Simulation summary

crystal	space group	system	functional	remark	magnetization M [μB/atom]
CrAu3	P63/mmc	spins up-down-up-down	rMS-RPBEl	-	0.00
Ti5VAg8	Cmmm	-	PBEsol	not the ground state	0.14
CsUTiTe5	Pmma	+2.4% biaxial strain in the (001) plane	PBEsol	-	0.24
FeIn2S4	I-4	-	LDA	-	0.57
Hf5Mn4Fe	P4/mmm	-	PBEsol	-	0.26
Fe4Ir2GaSn	P-4m2	-	optB86b-vdW	-	1.26
Mn5Ga2Ge	I-4m2	+2% biaxial strain in the (001) plane, other dimensions held	HSE12s	not the ground state	0.00
TiTaNiGa5	P4/mmm	-	HSE12	-	0.39